tetragonal CaBa3N2O in P4/mmm | DFT-PBEsol | N(E) within ~0.2 eV of EF: 0.817 states/eV per atom
tetragonal PtPd2Ta in P4/mmm, on the lattice of VPd2Pt | revTPSS | N(E) within ~0.2 eV of EF: 1.331 states/eV per atom | avg. Fermi velocity vF: 2.447 10⁵ m/s
tetragonal ZnPd5As in P4/mmm | AM05 | N(E) within ~0.2 eV of EF: 0.408 states/eV per atom
Ta5V in Cmmm, +2.25% biaxial strain in the (010) plane | r²SCAN+SOC | N(E) within ~0.2 eV of EF: 1.437 states/eV per atom
tetragonal NbZrSi2As2 in P4mm, on the lattice of TiNbSi2As2 | DFT (r2SCAN) | N(E) within ~0.2 eV of EF: 0.250 states/eV per atom | Drude ħω_p (rms average over x, y and z): 3.920 eV | intraband plasma frequency ωp (E ∥ ab): 4.491 eV | ħω_p,c: 2.399 eV | orientationally averaged ρλ figure of merit: 19.58 10⁻¹⁶ Ω m² | bulk resistivity × MFP, basal plane: 15.14 10⁻¹⁶ Ω m²
cubic Al2NiMo in Fm-3m | DFT-PBEsol | N(E) within ~0.2 eV of EF: 0.857 states/eV per atom | avg. Fermi velocity vF: 4.004 10⁵ m/s | Drude ħω_p (rms average over x, y and z): 5.625 eV | orientationally averaged ρλ figure of merit: 6.973 10⁻¹⁶ Ω m²
rhombohedral ordered Sn0.4Ge0.2Si0.4 in R-3m, -1.6% biaxial strain in the (0001) plane | DFT-PBEsol | N(E) within ~0.2 eV of EF: 0.165 states/eV per atom | strain energy Es: 5.134 meV atom⁻¹ | avg. in-plane stress (+ = tension): -2.088 GPa
tetragonal Zn2RhY3 in P4/mmm | WC | N(E) within ~0.2 eV of EF: 0.711 states/eV per atom